Simulation summary

Compound, Symmetry, Case, measured, Functional, Remark, Result
antiperovskite K₃OBr, -, -, -, GGA-PBEsol, -, atomic volume 27.7 Å³/atom
Ga₃BN₂P₂, "P4̄m2, No. 115", -, -, TASK, -, average electron effective mass 0.22 m_0
NaGaSnS₄, "I4̄, No. 82", -, NaGaSnS4 (cubic): density = 3.069 g/cm³ (X-ray density), r²SCAN, -, D_calc 3.093 g cm⁻³; mean nearest-neighbor separation 2.372 Å; cell length a 6.313 Å; lattice constant c 9.152 Å; average nearest-neighbor distance at the 4-coordinate Na site 2.786 Å
magnetite (Fe3O4), Fd-3m, at 20 GPa, "Fe3O4 (Fd-3m) at ambient pressure: ordered moment = 3.7 μB (powder, for Fe, 298 K, B (octahedral) site, room temperature uncertain)", PBEsol+SOC, "doubtful: the run may have ended in a false, metastable or unconverged electronic or spin state", maximum site-projected spin moment 3.234 Bohr magnetons
AgBi₃S₆, "P1̄, No. 2", +1.6% uniaxial strain along [010], -, PET-OMat-S (machine-learned potential), without LO-TO splitting, highest-frequency Γ mode without LO–TO splitting 298 1/cm
ZrSnTe₄, "I4̄, No. 82", -, -, PET-OMAD-S (machine-learned potential), -, atomic volume 35.6 Å³/atom
Sr2Ag8ZnHg, P-6m2, -, -, DFT-LDA, -, E_form -0.21 eV atom⁻¹
MnSi₄, "Im3̄m, No. 229", -, -, OFR2, -, total magnetic moment per atom 0.29 μB/atom
HfSSe, "P3m1, No. 156", -2.4% biaxial strain in the (0001) plane, -, r2SCAN+D3(BJ), -, out-of-plane strain normal to (0001) 0.979 %
In₄N₃Sb, "R3m, No. 160", -, -, HSE, -, D(E) averaged from about 0.2 eV below to about 0.2 eV above E_F 0.155 states/eV per atom
HfZrIr4Ga2, Cmmm, -, -, SevenNet-l3i5 (machine-learned potential), -, E_form -0.74 eV atom⁻¹
Na2CdGeS4, I-4, -, -, DD-RSH-CAM, -, theoretical band gap 4.35 eV
LaCd₂, "Fd3̄m, No. 227", -, -, HSE, -, theoretical band gap 0.00 eV
Mg₅S₂Te₃, "I4̄m2, No. 119", -, -, r²SCAN, -, "frequency of the lowest Γ-point optical mode (negative values denote imaginary frequencies) 43.91 1/cm; relative permittivity ε_r (electronic contribution, averaged over directions) 4.645; directionally averaged long-wavelength refractive index 2.155; Δn (n_e − n_o) 0.008"
PtAg₃, "Pm3̄m, No. 221", -, -, PET-OMAD-S (machine-learned potential), -, atomic volume 16.1 Å³/atom
CoIr₃Sb₄Te₄, "R3, No. 146", +2.4% biaxial strain in the (0001) plane, -, GGA-PBEsol, -, theoretical band gap 0.40 eV
BiNbO₄, "Cmc2₁, No. 36", -, BiNbO4 (phase not stated): density = 7.297 g/cm³ (from XRD lattice parameters), r²SCAN, -, cell length a 3.915 Å; lattice parameter b 15.10 Å; lattice constant c 5.645 Å; D_calc 7.281 g cm⁻³; mean nearest-neighbor separation 2.014 Å
GaAlB₂P₄, "Amm2, No. 38", -1% biaxial strain in the (001) plane, -, HSE, -, theoretical band gap 1.25 eV
TiPt2Cu, I4/mmm, -, -, SevenNet-0 (machine-learned potential), -, frequency of the lowest Γ-point optical mode (negative values denote imaginary frequencies) 71.91 1/cm
KHg₂InSe₄, "I222, No. 23", -, -, evGW0@r2SCAN, -, theoretical band gap 2.73 eV
IrBiSe, "P2₁3, No. 198", on the lattice of IrBiS, -, TASK, -, theoretical band gap 1.08 eV
NaLi₂ScP₂, "P3̄m1, No. 164", -, -, mBEEF, -, atomic volume 16.5 Å³/atom
Ta₃PdZn₂, "P4/mmm, No. 123", -, -, GGA-PBEsol, -, frequency of the lowest Γ-point optical mode (negative values denote imaginary frequencies) 80.06 1/cm
WAu₃, "Pmmm, No. 47", on the lattice of WPt3, -, GGA-PBEsol, -, D(E) averaged from about 0.2 eV below to about 0.2 eV above E_F 0.530 states/eV per atom; mean carrier speed at the Fermi energy 4.649 10⁵ m/s; directionally averaged bare plasma frequency 5.132 eV; ⟨ρλ⟩ (orientational average) 10.94 10⁻¹⁶ Ω m²